According to GGA-PBEsol, Ti2NiAg in P4/mmm has a density of states within about 0.2 eV of the Fermi level of 1.218 states/eV per atom, a mean Fermi velocity of 2.886 10⁵ m/s, a shear modulus (Hill average) of 48.19 GPa, a Young's modulus (Hill average) of 129.8 GPa, an elastic constant C11 of 193.7 GPa and an elastic constant C12 of 103.5 GPa.
According to r2SCAN+SOC, Ag2AuIn in P4/mmm has a density of states within about 0.2 eV of the Fermi level of 0.269 states/eV per atom.
At the r2SCAN meta-GGA level, Mg2RuSn in P63/mmc shows a density of states within about 0.2 eV of the Fermi level of 0.565 states/eV per atom.
According to r2SCAN+rVV10, Ta3NbMo2 in P4/mmm has a density of states within about 0.2 eV of the Fermi level of 0.936 states/eV per atom.
According to BLYP, In4GaAsSb4 in R3m (at 4.5 GPa) has a density of states within about 0.2 eV of the Fermi level of 0.041 states/eV per atom.
According to DFT-LDA, Ti2FeIr2NiAl2 in P-4m2 has a density of states within about 0.2 eV of the Fermi level of 0.572 states/eV per atom.
At the optB88-vdW level, Sr2SnPbSi in Pm (+2.4% (010) biaxial strain) shows a density of states within about 0.2 eV of the Fermi level of 0.549 states/eV per atom, an energy relative to the unstrained cell of 7.028 meV/atom and a mean in-plane stress, positive in tension of 1.328 GPa.
According to GGA-PBEsol, SrMg in Pm-3m has a density of states within about 0.2 eV of the Fermi level of 0.876 states/eV per atom, a mean Fermi velocity of 4.657 10⁵ m/s, a Drude plasma energy (mean over directions) of 4.219 eV and a resistivity times mean free path, ρλ (mean over directions) of 15.98 10⁻¹⁶ Ω m².